Calculated properties

## Si(110):H with a single H on every topmost Si atom, surface Si atom (bonded to 3 Si, and to F of the adsorbate; level with the adsorbate-free surface's top heavy atom) beside reacted NF3 (split into F2HN (with H from the slab, with no bond to the surface) and F (on Si)), adsorption density 0.80 nm⁻²
r2SCAN on r2SCAN+rVV10 geometries results
remark: other products may be lower
Bader charge on Si in the ground state: 0.69 e
Bader charge of Si with the core hole (hole charge included): -0.38 e

## reaction AlH3(N(CH3)3)* → AlH3* + N(CH3)3* on Al/Sc-terminated Al3Sc(111) precovered with 2.5 (MeCp) per nm², A = 2.03 nm²
rev-vdW-DF2 results
remark: this method missed its lab check on clean surfaces' barriers; the surface itself rearranges; the layer rearranges into a higher form than its reference, and a lower one may exist; it may split as it lands; may include a further rebuilding of the surface
Ea from the adsorbed reactant: 0.55 eV

## 4H-carborundum (space group P6₃mc), vanadium-for-Si substitution adjacent to a F-for-C substitution, 4H polytype, charge +3, spin 1/2, on the quasi-cubic site of C and the quasi-cubic site of Si, about C1 symmetry, nucleus: F with 1 Si at 1.82 Å, part of the defect, 2.82 Å from the atom with the most spin
PBEsol on HSE06 geometries results
N↑ − N↓ in the atom's Voronoi cell: 0.009 electrons

## the aqueous conversion of [Te(HO2)(OH)3] (seesaw, singlet, ligand bound by 1 O, protonated at O) to [Te(HO2)(OH)3(H2O)] (square pyramidal, singlet, ligand bound by 1 O, protonated at O), balanced by liquid water; ligand, in any protonation state: peroxide
LC-ωPBE-D3(BJ)/SMD//B3LYP-D4 with no outer waters results
remark: not checked against measurements
standard Gibbs free energy change at 25 °C: 13.0 kJ mol⁻¹

## GaAlAs2 (P-4m2) with S on 6.25% of the As sites (1.4×10²¹ cm⁻³), ordered alloy, periodic array of neutral dopants, at the undoped r2SCAN lattice, no spin-orbit coupling
LAK on r2SCAN geometries results
remark: the same calculation in HSE06 missed its lab check
free-carrier optical mass for light polarised along c (rigid-band host, equal electron concentration): 0.424 m_0
optical effective mass perpendicular to the c axis (undoped host, rigid bands, same electron concentration): 0.369 m_0

## unsupported 6-cation-layer Hf₀.₅Zr₀.₅O₂ (1̄11) slab cleaved from the monoclinic P21/c phase, Hf/Zr alternating plane by plane, clean surfaces, 2 substitutional Dy at Hf sites with 1 O vacancy in a 44 Å² lateral cell, dopants in the second cation layer from the surface
one-shot HSE06 on r2SCAN+rVV10 orbitals and geometries results
remark: not checked against measurements; includes a move of the O vacancy to the surface; the k-mesh can miss a band edge; 4f levels left out
dopant-side surface ionization potential: 7.16 eV
IP (far surface): 7.56 eV
electron affinity (EA) at the face closest to the dopants: 1.89 eV
electron affinity χ on the far side of the film: 2.29 eV
calculated band-gap energy (counting any surface states): 5.27 eV

## cubic boron monophosphide, interstitial Pt (Ptᵢ), chemical potentials referenced to the elemental phases
rev-vdW-DF2 with HSE06 band edges results
remark: a lower state may be missing; not checked against measurements
formation energy with the Fermi level at midgap: 6.61 eV
thermodynamically stable charge state at EF = E_VBM + Eg/2: 0.00 e

## F-terminated β-Ga₂O₃(010) (11.6 F/nm²), ligand transfer F* + BCl3 → Cl* + BFCl2, which hands Cl to a top Ga atom (originally bonded to 3 F and 2 O), cell area 1.37 nm²
r2SCAN+rVV10 results
remark: this method missed its lab check on barriers; a higher saddle may lie on the way; a more strongly bound state lies off this path; no saddle was found; the ligand ends on another atom; the surface is metastable, as it has a lower form
Ea,overall (largest rise from any state to a later one, incl. desorption): 0.63 eV

## monoclinic hafnium(IV) oxide, H–Sr defect pair (Hᵢ–Sr_Hf), charge -1, atom: Hf with 7 O at 2.08 to 2.18 Å and 1 H at 2.36 Å, 2.4 Å from the defect
HSE06 ΔSCF on r2SCAN geometries results
remark: such values missed their lab check, which had only other elements; the frozen core may make Hf's shifts 10 to 20% too large
Hf 4f core-level shift (CLS) referenced to the ideal bulk crystal: 0.01 eV

## alpha-quartz germanium(IV) oxide, interstitial K (Kᵢ)
r2SCAN with HSE06 band edges results
remark: a lower state may be missing; a further charge may be stable
highest thermodynamically stable charge state: 1 e
lowest thermodynamically stable charge state: 0.00 e

## the gas-phase ion-pair formation e⁻ + HfH(NMe2)2 → HfH(NMe2)⁻ + NMe2⁺ (rearranged) + e⁻
CCSD(T)//ωB97X-D3(BJ) results
remark: not checked against measurements
thermodynamic threshold energy at 0 K: 9.50 eV

## antipolar orthorhombic (Pbca) ZrO₂ co-doped with 6.25 cat.% Sc and 3.12 cat.% W, no applied stress, one SQS realization with cell contents Zr₂₉Sc₂WO₆₄
LDA results
remark: not checked against measurements
energy difference from the polar Pca2_1 phase, E − E(Pca2_1): -12.0 meV per formula unit

## non-crystalline In-Zn oxide of metal composition In:Zn = 1:5, O atom (of those within 4 Å) whose 1s level changes most at an O vacancy (charge +2)
r2SCAN with half a core hole results
remark: such values missed their lab check; a learned potential made the glass; some sites aren't minima in HSE06; some sites include a lasting rearrangement of the glass
photon energy at which the O K-edge absorption cross-section rises to 0.25 Mb (mean of the 9 sites where the absorber is bonded to 4 Zn, 1 eV broadening, calibrated on the experimental ZnO peak): 531.73 eV
25-site mean of the normalised first moment M1/M0 of the O K-edge XAS (528–548 eV integration window, 1 eV broadening, calibrated against the measured ZnO peak): 538.65 eV
min E_centroid across 25 sites for O K-edge XAS (528–548 eV, 1 eV broadening, calibrated on the measured ZnO peak): 538.16 eV
O K-edge absorption centroid (528–548 eV, 1 eV broadening, calibrated to the measured ZnO peak, maximum over 25 sites): 539.15 eV
1σ of the O K-edge XANES centroid (N = 25 sites): 0.27 eV
normalized first moment of the O K-edge XAS (528 to 548 eV, 1 eV broadening, aligned to the measured ZnO peak), averaged across the 3 sites with bonds to 2 In and 2 Zn: 538.41 eV

## gaseous MgCl(SMe), name: chloro(methanethiolato)magnesium
binary-encounter-Bethe (BEB) theory on G0W0 levels//ωB97X-D3(BJ) results
remark: not checked against measurements
σ_ion (total, electron impact, 10 eV): 0.177 Å²
σ_ion (total, electron impact, 12 eV): 1.03 Å²
σ_ion (total, electron impact, 15 eV): 3.15 Å²
σ_ion (total, electron impact, 20 eV): 6.54 Å²
σ_ion (total, electron impact, 30 eV): 10.7 Å²
σ_ion (total, electron impact, 50 eV): 13.4 Å²

## non-crystalline Ga-Zn oxide of metal composition Ga:Zn = 1:1, H atom (neighbours Zn at 1.64 Å (which has 3 O), Zn at 1.64 Å (3 O); nearest O at 2.59 and 2.67 Å) at interstitial H (charge -1; as H on metal; nearest metals Zn at 1.6 Å, Zn at 1.6 Å, Ga at 2.7 Å, Ga at 3.0 Å and Ga at 3.4 Å)
LAK on r2SCAN geometries results
remark: such values missed their lab check, which had only other elements; a learned potential made the glass; usually not the lowest form at this charge; includes a lasting rearrangement of the glass
²H quadrupole coupling constant C_Q: 0.093 MHz
quadrupole asymmetry parameter η: 0.20

## interstitial O₂ in amorphous In-Ga-O (In:Ga = 3:1), void-adjacent site where it sits as triplet O₂ in charge state 0, neither O bonded to a metal
DD-PBE0 results
remark: a learned potential made the glass; not checked against measurements, and a related check on crystals missed; one site in one model
effective U of the defect: 0.23 eV